PBEsol with the coupling to phonons run on YGe3 (space group Cmcm) finished: linear specific heat coefficient = 4.65 mJ/(mol K²)
the static χ⁽²⁾, static, by perturbation theory run on KHCl2 (space group I4/mcm) finished: max. static d_eff (all polarizations parallel) = 0.00 pm/V, powder average of the second-order non-linear coefficient d at zero frequency = 0.00 pm/V